Computed values

Task: estimate the HSE12s+SOC result for a (11-20) slab of LaCu<sub>2</sub>InO<sub>4</sub> (P-3m1, No. 164) (3.6 Å film).
Answer: conduction band minimum below the vacuum level 2.61 eV

Q: What does DFT-r2SCAN give for a neutral H interstitial in KMnSbCl6 (P312) (27-atom cell)?
A: The total magnetic moment per cell is 14 μB and the largest atomic spin magnetic moment is 4.523 μB.

Task: estimate the HSE06+D3(BJ) result for WSe6ICl6 (P-1).
Answer: electronic density of states near the Fermi level (within about 0.4 eV) 0.284 states/eV per atom

Q: What does PBEsol+DMFT give for a (0001) slab of MnPt<sub>2</sub>Ni<sub>9</sub> (P-3m1, No. 164) (12.4 Å film)?
A: The theoretical E<sub>gap</sub> is 0.00 eV.

Task: estimate the DFT-HSE06 result for a (10-11) slab of Li<sub>2</sub>SrAg<sub>2</sub>P<sub>2</sub> (R-3m, No. 166) (3.7 Å film).
Answer: theoretical direct band gap 0.640 eV

Q: What does DFT-PBEsol give for a (100) slab of K<sub>5</sub>H<sub>4</sub>F (Immm, No. 71) (5.9 Å film)?
A: The theoretical E<sub>gap</sub> is 2.62 eV.

Task: estimate the HSEsol result for the neutral point defect v<sub>S</sub> (site 3 of 4) in ZrMoS<sub>4</sub> (P-3m1, No. 164) (48-atom cell).
Answer: electronic density of states near the Fermi level (within about 0.4 eV) 0.207 states/eV per atom

Q: What does DFT-HSE06 give for a (100) slab of Mg<sub>2</sub>PtPd<sub>3</sub> (Cmmm, No. 65) (4.0 Å film)?
A: The work function Φ is 4.48 eV.

Q: What does DFT-r2SCAN give for the (110) surface of Mg2AuAg (Fm-3m) (13.9 Å film)?
A: The ⟨d<sub>NN</sub>⟩ is 2.803 Å, the film thickness measured between the outermost atomic centers is 11.71 Å and the closest atom–atom distance is 2.731 Å.

Q: What does MACE-MPA-0+D3(BJ) (machine-learned potential) give for the point defect Cd<sub>Ga</sub> in Zn<sub>2</sub>GaNO<sub>2</sub> (Cmc2<sub>1</sub>, No. 36) (1 in 6)?
A: The substitution energy E<sub>sub</sub> is 2.53 eV.

Task: estimate the WC result for the point defect La<sub>Sr</sub> (next to 2 Mg and 5 Zn) in ordered SrMg<sub>0.25</sub>Zn<sub>0.75</sub> (Pmm2, No. 25) (1 in 16).
Answer: electronic density of states near the Fermi level (within about 0.4 eV) 0.918 states/eV per atom

Task: estimate the DFT-r2SCAN result for the point defect B<sub>Pt</sub> in 1T-platinum ditelluride (1 in 18).
Answer: substitution energy E<sub>sub</sub> 3.08 eV

Task: estimate the DFT-r2SCAN result for a (110) slab of TiNb<sub>2</sub>As (I-4, No. 82) (14.4 Å film).
Answer: electronic density of states near the Fermi level (within about 0.2 eV) 0.796 states/eV per atom

Task: estimate the DFT-HSE06 result for ordered Cd<sub>0.125</sub>Zn<sub>0.875</sub>Te (P3m1, No. 156).
Answer: a 4.370 Å and unit-cell parameter c 28.83 Å

Task: estimate the DFT-HSE06 result for a sheet of MnSnS4 (P2/m) (1 layer) (remark: doubtful: it includes the strain energy of another functional's geometry).
Answer: formation energy per atom -0.45 eV atom⁻¹

Q: What does DFT-r2SCAN give for Bi substituting for Se in rock-salt MgSe (Fm-3m) (1 in 27)?
A: The substitution energy E<sub>sub</sub> is 4.25 eV.